Computed values

Na2NiO2 (Immm, orthorhombic), uniaxial strain ∥ [100]: +1%
functional: PBEsol
E_strained − E_unstrained: 0.860 meV/atom
uniaxial normal stress (compression negative): 2.262 GPa

NiWMo2 (Cmm2, orthorhombic), uniaxial strain ∥ [100]: -1.6%
functional: PET-OMAD-S (machine-learned potential)
E_strained − E_unstrained: 2.472 meV/atom
uniaxial normal stress (compression negative): -3.478 GPa